First-principles data

We ran rev-vdW-DF2 on atomic C adsorbed on Mo(321) precovered with 9.0 CO per nm² (1.11 nm² cell) (remark: the surface itself rearranges; the layer has a lower arrangement that the search missed; the search may have missed a lower arrangement of the layer) and found that its shortest C-Mo distance (adsorbate C, surface Mo) is 2.01 Å.

When an extra Ge atom in amorphous Ni60Nb40 (relaxed from the largest voids, mean over sites) is calculated with RPBE on r2SCAN geometries (remark: not checked against measurements; a learned potential made the glass), the E_sol vs. bulk Ge is -0.21 eV and the saddle-point energy of the lowest-barrier hop relative to bulk Ge is 0.94 eV.

When an isolated 3.12 nm thick (001) slab of WSi2 (I4/mmm) (slab of 24 atomic layers cleaved to leave Si 1.29 Å above the underlying W plane on each face) is calculated with r²SCAN (remark: not checked against measurements), the E − E_bulk per atom at 0 K is 0.144 eV atom⁻¹ and the surface excess energy based on nominal area at 0 K is 2.68 J/m^2.

When a Zn atom (bonded to 4 O at 1.93 to 2.04 Å) in amorphous InGaZnO_x (In/Ga/Zn molar ratio 5/1/3) (undefected host, quenched structure no. 6) is calculated with r²SCAN (remark: such values missed their lab check; a learned potential made the glass), the nuclear quadrupole coupling constant C_Q of ⁶⁷Zn is 20.2 MHz and the quadrupolar asymmetry is 0.30.

When an O atom (bonded to 1 Ga and 2 Zn; 2.89 Å from the defect) (the lower in coupling of 2 such) at interstitial H (charge -1; as H on metal; nearest metals Zn at 1.6 Å, Ga at 2.2 Å, Ga at 2.6 Å, Ga at 3.0 Å and Zn at 3.1 Å) in amorphous InGaZnO_x (In/Ga/Zn molar ratio 1/1/4) is calculated with r²SCAN (remark: such values missed their lab check; a learned potential made the glass; usually not the lowest form at this charge; includes a lasting rearrangement of the glass), the ¹⁷O C_Q is 4.60 MHz and the quadrupolar asymmetry is 0.61.

We ran HSE06 ΔSCF on r2SCAN+rVV10 geometries on an O atom (bonded to C and Al, and to Si of the surface) of intact adsorbed AlMe2(OiPr) on dimerized Si(100) (2×1) with a monolayer of F, one on each dimer atom (θ = 0.85 nm⁻²) (remark: not checked against measurements; at best metastable, as a reacted form is lower) and found that its O 1s CLS vs. the central O of C–O–Al in gaseous Me2AlOiPr is 2.18 eV.

When the aqueous cleavage of the Ge-O bond of GeH(SiH3)2-OH (a cluster model of SiGe) by acid hydrolysis with H3O⁺ (3 further explicit waters, etchant at 1 mol/L, associative path) is calculated with r2SCAN-D4/SMD//B3LYP-D4 (remark: this method missed its lab check), the ΔG‡(25 °C, largest rise from reactants or any earlier minimum) is 28.3 kJ/mol and the per-bond log10 TST rate (rate in s⁻¹) for 1 M etchant at T = 25 °C is 7.8.

When iridium incorporated on the silicon sublattice (Ir_{Si}) in zircon-type ZrSiO4 is calculated with r2SCAN with HSE06 band edges (remark: a further charge may be stable), the q_max (stable charge states) is 3 e and the minimum stable charge q_min is -5 e.

We ran HSE on Pt on Ga's site in zinc-blende GaAs (F-43m) (in its lowest form at each charge) (remark: the spin is unsure; it may have changed its form) and found that its (+1/0) charge transition level above the VBM at +1% strain under uniaxial stress along [110], most favorable defect orientation is 0.245 eV.

We ran transition-state theory on r2SCAN+rVV10 on a single Au adatom on monolayer h-BN under 1.5% of biaxial tension (remark: this method missed its lab check on barriers) and found that its adatom hop rate per path along the easy diffusion direction at 25 °C is 2.5e+10 s⁻¹ and its adatom hop rate per path along the easy diffusion direction at 100 °C is 5.6e+10 s⁻¹.

When a (100) slab in vacuum with 6 cation layers cleaved from bulk α-PbO2-type GeO2 (space group Pbcn) (top and bottom surfaces each with 3 H2O added per 25 Å², Miller indices of the 4.3 × 5.3 × 4.8 Å cell) is calculated with r2SCAN+rVV10 (remark: not checked against measurements; some molecules are loosely bound and turn easily; sensitive to the arrangement of H), the ⟨d_bond⟩ in cation layer 1 from the higher-E_vac face is 1.881 Å, the ⟨d_bond⟩ in cation layer 2 from the higher-E_vac face is 1.887 Å, the ⟨d_bond⟩ in cation layer 3 from the higher-E_vac face is 1.890 Å, the ⟨d_bond⟩ in cation layer 4 from the higher-E_vac face is 1.890 Å, the ⟨d_bond⟩ in cation layer 5 from the higher-E_vac face is 1.887 Å and the ⟨d_bond⟩ in cation layer 6 from the higher-E_vac face is 1.881 Å.

When the vacancy-calcium pair (v_{N}–Ca_{Al}) in wurtzite AlN (total magnetic moment 0 μB for q = +2 and 1 μB for q = +1) is calculated with HSE (remark: such barriers missed their lab check, and real ones can be far lower), the ΔEb for electron capture, q = +2 (classical, from potential energy curves along the configuration coordinate) is 2.18 eV, the non-radiative electron-capture barrier by Marcus theory, starting from charge state +2 is 1.87 eV, the classical hole capture barrier at charge +1 from the configuration coordinate diagram is 0.04 eV and the nonradiative hole capture barrier in the Marcus approximation, charge state +1 before capture is 0.02 eV.